DFT results

a-InGaZnO₄ (low density, 4.75 g/cc), In atom (neighbours O at 2.01, 2.05, 2.10, 2.14 and 2.49 Å; nearest metal Zn at 2.91 Å; 2.79 Å from the defect) at interstitial H (charge 0; as H on metal; nearest metals In at 2.3 Å, In at 2.5 Å, In at 2.6 Å, Ga at 2.7 Å and In at 2.8 Å); HSE06 on r2SCAN geometries (remark: a learned potential made the glass; the structure isn't a minimum in HSE06; this form is never the stable one in HSE06); s-projected atomic spin population (PAW sphere): -0.002 electrons; p contribution to the atom's net spin in its projector augmented-wave (PAW) sphere: -0.002 electrons; d-orbital spin population in the atom's PAW sphere: -0.001 electrons